PET-OMat-S (machine-learned potential) run on Pt3Au6Zn2Hg (Cmm2, no. 35) finished: ΔE_f = -0.12 eV/atom
DFT (r2SCAN) run on LaAlSeS (Pm, no. 6) finished: ΔE_f = -1.63 eV/atom
DFT (r2SCAN) run on TaNiGa (F-43m, no. 216) finished: ΔE_f = -0.40 eV/atom
PET-OMat-S+D3(BJ) (machine-learned potential) run on Ba2PtSe (R-3m, no. 166) finished: ΔE_f = -1.26 eV/atom